Calculated properties

r2SCAN meta-GGA gives a neutral C vacancy in TaNbC (space group P3m1) (27-atom cell, from the pure elements) a formation energy E_f of 3.21 eV.
PBE+D3(BJ) predicts that a V_Se× center in Hf₂S₃Se (space group P3m1) (24-atom cell, chemical potentials of the pure elements) has a formation energy E_f of 1.80 eV.